First-principles data

With PBEsol on HSE06 geometries, we obtain for a pair made of a fluorine interstitial defect and substitutional nitrogen on the carbon site (F_i–N_C) in 4H-carborundum (4H polytype, charge +1, spin 1/2, on the quasi-cubic site of C, about Cs symmetry, nucleus: C with 4 Si at 1.87 to 1.91 Å, 2.55 Å from the atom with the most spin, mean of 2 alike) (remark: this charge is never the stable one) a ¹³C Fermi contact term a of 19.2 MHz, a dipolar part of the ¹³C hyperfine interaction, (A∥ − A_iso)/2 of 8.23 MHz and a Voronoi spin population of the atom of 0.076 electrons.